GGA-PBEsol predicts that tetragonal ordered Ta0.5Nb0.5CoSi (P-4m2) has a highest zone-centre vibration of the computed cell of 379.5 cm⁻¹ and an energy of mixing from NbCoSi and TaCoSi in the F-43m structure of -0.315 meV/atom.
r²SCAN predicts that monoclinic Mg1 S1 Se1 (Cm) has a highest zone-centre vibration of the computed cell of 404.4 cm⁻¹ and an energy of mixing from MgSe2 and MgS2 in the R-3m structure of 19.26 meV/atom.
GGA-PBEsol predicts that trigonal Ge3 P4 (P31c) has a highest zone-centre vibration of the computed cell of 394.9 cm⁻¹.
HSE gives cubic manganese cadmium telluride (Mn3CdTe4) (P-43m) (remark: not the ground state) a highest zone-centre vibration of the computed cell of 185.6 cm⁻¹, a largest spin moment on one atom of 4.693 μB and an energy of mixing from CdTe and MnTe in the F-43m structure of -4.489 meV/atom.
vdW-DF2 predicts that Sb2SSe2 (C2/m) has a highest zone-centre vibration of the computed cell of 192.2 cm⁻¹.
r²SCAN gives tetragonal K1 Li1 Na1 Se4 V1 (I-4) a highest zone-centre vibration of the computed cell of 368.3 cm⁻¹.
MACE-MPA-0 (machine-learned potential) gives monoclinic rubidium iron sulfide (RbFeS2) (C2/c) (on the lattice of RbFeSe2) a highest zone-centre vibration of the computed cell of 359.5 cm⁻¹.
MACE-MPA-0 (machine-learned potential) predicts that L12 Cu3Pt has a highest zone-centre vibration of the computed cell of 228.4 cm⁻¹.